ordered SnS0.5Se1.5 (space group #7), freestanding sheet, 1 layer | HSE06@PBE (remark: doubtful) | conduction band minimum below the vacuum level 4.92 eV
SnPtSe4 (space group P-3m1), Sb substituting for Sn, 1 in 4 | rVV10 | substitution energy 0.59 eV